| Compound | Space group | System | Functional | Electron affinity χ [eV] |
|---|---|---|---|---|
| Mg2ZnO3 | Cmmm | (010) surface, 12.7 Å film | HSE | 2.1 |